Relaxed structures from a DFT study of gaseous Ti(vinyl)(NMe2)3; name: tris(dimethylamido)(vinyl)titanium

They can include metastable forms and fragments. An ion may have rearranged or come apart. Learned potentials proposed many of the starting structures.

The neutral form of Ti(vinyl)(NMe2)3 (8 C, 21 H, 3 N and 1 Ti atoms, singlet), relaxed in ωB97X-D3(BJ):
33
pbc="F F F"
Ti -0.025 -0.005 0.207
C -2.251 -1.283 1.837
C -1.124 -0.556 1.916
H -2.638 -1.646 0.873
H -2.855 -1.56 2.714
H -0.825 -0.246 2.932
C 2.23 0.54 1.76
N 1.798 -0.217 0.599
C 2.83 -1.038 0.011
H 2.575 -0.122 2.577
H 3.054 1.237 1.513
H 1.395 1.144 2.159
H 2.433 -1.578 -0.861
H 3.688 -0.427 -0.331
H 3.22 -1.784 0.732
C -0.358 -2.53 -0.939
N -0.553 -1.118 -1.21
C -1.167 -0.841 -2.487
H 0.108 -2.672 0.052
H -1.318 -3.081 -0.925
H 0.298 -3.006 -1.693
H -2.17 -1.304 -2.567
H -1.277 0.244 -2.628
H -0.555 -1.23 -3.324
C -1.827 2.063 -0.382
N -0.417 1.793 -0.169
C 0.423 2.966 -0.246
H -2.016 2.486 -1.388
H -2.416 1.134 -0.291
H -2.225 2.774 0.368
H 1.475 2.691 -0.079
H 0.137 3.723 0.51
H 0.353 3.448 -1.241

The cation of Ti(vinyl)(NMe2)3 (8 C, 21 H, 3 N and 1 Ti atoms, charge +1, doublet), relaxed in ωB97X-D3(BJ):
33
pbc="F F F"
Ti 0.067 0.361 0.347
C 0.461 2.268 1.683
C -0.534 2.241 0.795
H 1.147 1.388 1.818
H 0.744 3.077 2.366
H -1.228 3.074 0.652
C 0.114 -2.258 1.894
N -0.489 -1.009 1.459
C -1.747 -0.7 2.133
H -0.534 -3.117 1.644
H 0.267 -2.254 2.987
H 1.091 -2.406 1.416
H -1.606 -0.593 3.222
H -2.171 0.248 1.758
H -2.493 -1.495 1.954
C 1.95 -1.196 -0.958
N 1.723 0.151 -0.447
C 2.802 1.083 -0.733
H 1.066 -1.835 -0.782
H 2.129 -1.176 -2.047
H 2.817 -1.675 -0.471
H 2.962 1.174 -1.822
H 3.747 0.739 -0.278
H 2.563 2.079 -0.334
C -2.288 -0.69 -1.503
N -1.17 0.203 -1.353
C -0.941 1.094 -2.462
H -2.3 -1.142 -2.51
H -2.266 -1.47 -0.733
H -3.224 -0.107 -1.399
H -0.169 1.834 -2.215
H -1.877 1.606 -2.745
H -0.611 0.504 -3.337

The anion of Ti(vinyl)(NMe2)3 (8 C, 21 H, 3 N and 1 Ti atoms, charge -1, doublet), relaxed in ωB97X-D3(BJ):
33
pbc="F F F"
Ti -0.11 -0.129 0.289
C -1.856 0.453 2.839
C -1.073 -0.448 2.206
H -2.339 0.273 3.817
H -2.058 1.442 2.399
H -0.961 -1.399 2.77
C 2.525 -1.126 1.416
N 1.862 -0.24 0.498
C 2.776 0.333 -0.452
H 3.051 -1.97 0.907
H 3.296 -0.606 2.033
H 1.796 -1.565 2.119
H 2.236 0.99 -1.155
H 3.569 0.951 0.033
H 3.312 -0.435 -1.061
C -1.083 -2.829 -0.69
N -0.763 -1.469 -1.026
C -0.672 -1.272 -2.447
H -1.123 -2.955 0.406
H -2.076 -3.147 -1.088
H -0.34 -3.564 -1.085
H -1.634 -1.484 -2.973
H -0.402 -0.225 -2.672
H 0.096 -1.923 -2.931
C -1.83 1.977 -1.006
N -0.601 1.681 -0.319
C 0.088 2.872 0.104
H -1.668 2.571 -1.936
H -2.34 1.043 -1.293
H -2.542 2.565 -0.38
H 1.012 2.605 0.644
H -0.526 3.504 0.787
H 0.377 3.526 -0.753

The neutral form of Ti(vinyl)(NMe2)2 (6 C, 15 H, 2 N and 1 Ti atoms, doublet), relaxed in ωB97X-D3(BJ):
24
pbc="F F F"
Ti -0.018 0.117 -0.524
C -1.061 0.367 -2.699
C -0.087 1.194 -2.284
H -1.535 0.319 -3.689
H -1.515 -0.389 -2.007
H 0.331 1.927 -2.985
C -1.504 -0.701 1.829
N -1.466 0.215 0.707
C -2.603 1.109 0.656
H -0.651 -1.4 1.79
H -1.457 -0.171 2.802
H -2.427 -1.313 1.827
H -2.658 1.75 1.558
H -3.56 0.554 0.585
H -2.528 1.772 -0.22
C 2.763 -0.573 -0.888
N 1.713 -0.393 0.097
C 2.179 -0.592 1.452
H 2.373 -0.405 -1.907
H 3.598 0.139 -0.735
H 3.185 -1.597 -0.856
H 1.372 -0.397 2.175
H 2.543 -1.626 1.618
H 3.013 0.095 1.697

The cation of Ti(vinyl)(NMe2)2 (6 C, 15 H, 2 N and 1 Ti atoms, charge +1, singlet), relaxed in ωB97X-D3(BJ):
24
pbc="F F F"
Ti -0.02 0.326 -0.375
C -0.703 -0.089 -2.552
C -0.309 1.131 -2.19
H -1.052 -0.452 -3.525
H -0.715 -0.949 -1.815
H -0.28 1.991 -2.864
C -1.529 -0.323 2.12
N -1.384 0.37 0.845
C -2.542 1.201 0.502
H -0.658 -0.959 2.324
H -1.625 0.405 2.942
H -2.429 -0.96 2.109
H -2.699 1.973 1.274
H -3.453 0.583 0.428
H -2.39 1.71 -0.462
C 2.705 -0.074 -0.895
N 1.62 -0.371 0.045
C 2.036 -1.215 1.159
H 2.351 0.571 -1.714
H 3.523 0.453 -0.377
H 3.103 -1.004 -1.334
H 1.188 -1.448 1.815
H 2.455 -2.163 0.784
H 2.808 -0.704 1.758

The anion of Ti(vinyl)(NMe2)2 (6 C, 15 H, 2 N and 1 Ti atoms, charge -1, triplet), relaxed in ωB97X-D3(BJ):
24
pbc="F F F"
Ti -0.392 0.373 0.342
C -2.263 -1.714 1.799
C -1.439 -0.65 1.955
H -2.833 -2.183 2.622
H -2.413 -2.185 0.814
H -1.393 -0.299 3.008
C 2.309 1.71 -0.225
N 1.304 1.349 0.736
C 1.643 1.779 2.065
H 2.015 1.376 -1.235
H 3.302 1.251 -0.002
H 2.481 2.811 -0.281
H 2.595 1.326 2.433
H 1.769 2.885 2.147
H 0.853 1.487 2.779
C 0.323 -1.315 -2.115
N -0.668 -0.566 -1.397
C -1.972 -0.684 -1.994
H 1.306 -1.227 -1.62
H 0.084 -2.404 -2.178
H 0.453 -0.966 -3.169
H -2.323 -1.742 -2.054
H -2.722 -0.132 -1.399
H -2.017 -0.279 -3.033
